DFT results

H_i close to the Ge(001)–Al2O3 boundary, d = 7.0 Å into Ge, interface 2, lower Ge (001)/Al2O3, q = +1: bonded to 2 Ge, q = -1: bonded to 1 Ge; HISS (remark: one site in one model; a metastable level in HSE06; the same calculation in HSE06 missed its lab check); ε(+1/0) − E_VBM, Ge 0.75 eV; ε(0/-1) − E_VBM, Ge 0.34 eV
germanium vacancy (V_Ge) in the vicinity of the Ge(001)-SiO2 interface, 2.0 Å into the Ge from interface 1, at a site bonded to 4 Ge; r²SCAN (remark: one site in one model; one charge is only metastable; not converged with the cell's size; the same calculation in HSE06 missed its lab check); ε(0/-1) − E_VBM, Ge -0.06 eV; ε(0/-2) − E_VBM, Ge -0.06 eV; ε(-1/-2) − E_VBM, Ge -0.06 eV; ε(-2/-3) − E_VBM, Ge 0.79 eV; ε(-3/-4) − E_VBM, Ge 1.66 eV